DFT results

Ta2Mo(001) slab (Fmmm), 6.8 Å thick film; SCAN; vacuum work function 4.75 eV
FeSe, As substituting for Se in a sheet, 25% As; PBE; thickness between the outermost atoms 2.889 Å; mean dopant–neighbour distance over the 4 closest atoms 2.326 Å
CsCl-type ScRu(110) slab, 13.6 Å thick film; PBE; mean nearest-neighbour distance 2.744 Å; film thickness (nucleus to nucleus) 11.27 Å; shortest interatomic distance d_min 2.721 Å
K4ZnAs2 (R-3m); PBEsol+D3(BJ) (remark: doubtful: it includes the strain energy of another functional's geometry); formation energy from the elements -0.43 eV atom⁻¹
Pd (Fm-3m), (001) surface, 11.7 Å film; PBEsol; vacuum work function 5.27 eV [measured: Pd (fcc (A1), Fm-3m): work function = 4.99 eV]
antiperovskite Ca3PbO, manganese on the lead site, 1/8 substitution; PBEsol (remark: doubtful: the moment doesn't fit the electron count, so bands are partly filled on this k-mesh); net μ_spin per cell 4.316 μ_B; largest single-site spin moment (m_max) 4.388 μ_B
ScAl2In3N6 (C2/m); PBEsol; mean atomic volume 10.9 Å³ per atom
GaTe, neutral gallium on the tellurium site in a sheet, periodic cell with 36 atoms; HSE06; calculated largest spacing between adjacent energy levels near the Fermi level 0.963 eV; calculated energy gap between occupied and unoccupied states 0.162 eV; largest single-site spin moment (m_max) 0.157 μ_B
Zr4H7O (P-43m); PBE; mean atomic volume 9.6 Å³ per atom
GeSi2N4 (P21/m); HSE06@PBE; calculated energy gap 5.00 eV
K2PtCl6-type Rb2WCl6(111) slab, 22.7 Å thick film; PBEsol; surface energy σ 0.08 J m-2
SnSi3 (P21/m); MACE-MPA-0 (machine-learned potential); mean atomic volume 23.6 Å³ per atom
1T-SnSe2; PBE+D3(BJ); G_H 19.65 GPa; VRH-averaged elastic modulus E 49.50 GPa; elastic stiffness c11 102.8 GPa; elastic stiffness c12 28.26 GPa; elastic stiffness c13 17.79 GPa; elastic stiffness c33 31.00 GPa
cubic SrF2(111) slab (Fm-3m), 6.8 Å thick film; PBEsol (remark: doubtful: it includes the strain energy of another functional's geometry); surface energy σ 0.40 J m-2 [measured: surface energy = 0.356 J/m² (single crystal, (111) face, cleavage)]
Y2AsPO8 (I-4m2); r²SCAN; m_e* 0.64 m_e
gamma-LiAlO2(001) slab, 7.9 Å thick film; rigid-ion Morse (force field); surface energy σ 2.01 J m-2